{"formula": "Sr3MgIn", "sg": "Cmcm", "xc": "PBEsol", "DOS within ~0.2 eV of EF [states/eV per atom]": 0.691, "Voigt–Reuss–Hill shear modulus [GPa]": 14.67, "aggregate Young's modulus Y (VRH) [GPa]": 35.70, "νH": 0.217, "aggregate compressional wave velocity VP [km s⁻¹]": 3.344, "polycrystalline transverse sound velocity [km s⁻¹]": 2.011}
{"formula": "CoPtNi6", "sg": "P-6m2", "case": "neutral Pt-on-Ni antisite (site 1 of 2), 24-atom cell, from the pure elements", "xc": "PBEsol", "defect formation energy [eV]": 0.07}
{"formula": "Mg3MnO4", "sg": "I4/mmm", "xc": "HSE06", "remark": "not the ground state", "cell volume per atom [Å³/atom]": 9.8}
{"formula": "Ba7SrPb2Te10", "sg": "Amm2", "xc": "PET-MAD-S 1.6 (machine-learned potential)", "cell volume per atom [Å³/atom]": 41.3}
{"formula": "Cu3Ge", "sg": "Pm-3m", "case": "(111) surface, 14.8 Å film", "xc": "PBEsol", "work function [eV]": 4.81, "measured": "Cu3Ge (Pmmn): work function = 4.47 eV (epitaxial film on sapphire, average value, Kelvin probe force microscopy)"}
{"formula": "La2SnSe5", "sg": "Pbam", "xc": "r2SCAN", "DOS within ~0.4 eV of EF [states/eV per atom]": 0.132}
{"formula": "Ca4OCl6", "sg": "P63mc", "case": "F dopant on an O site, 1 out of 4", "xc": "r2SCAN", "unit-cell parameter a [Å]": 9.057, "cell parameter along the c axis [Å]": 6.875, "average nearest-neighbor distance at the 4-coordinate dopant site [Å]": 2.362, "per-atom volume change ΔV/V0 [%]": 0.416}
{"formula": "InGaSeTe", "case": "freestanding sheet", "xc": "WC", "remark": "doubtful", "conduction band minimum below the vacuum level [eV]": 4.37}
{"formula": "Cu4Zn3", "sg": "R-3", "xc": "HSE06", "DOS within ~0.4 eV of EF [states/eV per atom]": 0.215}
{"formula": "Mo3Al8", "sg": "C2/m", "case": "vanadium dopant on a Mo site (11-fold site), 1 out of 9", "xc": "SevenNet-0 (machine-learned potential)", "remark": "doubtful: it relaxed to a cell whose proportions differ from the given one's by over 8%", "energy of substitution [eV]": 0.60}
{"formula": "TiNbSi", "sg": "P31m", "case": "W substituting for Ti, 1 in 9", "xc": "PET-OMat-S (machine-learned potential)", "energy of substitution [eV]": 0.92}
{"formula": "BaCaMnTe3", "sg": "Cmcm", "case": "neutral Ca-on-Ba antisite defect, 36-site supercell, all Δμ = 0 relative to the elemental phases", "xc": "r²SCAN+rVV10", "remark": "not the ground state", "defect formation energy [eV]": 1.12}